Crystal  Symmetry  Theory  Remark  Heat of formation [eV atom⁻¹]
Al2AuAg  No. 2  AM05  doubtful: it includes the strain energy of another functional's geometry  -0.22
Sn6B3O9Br2Cl  R3  r2SCAN  -  -1.75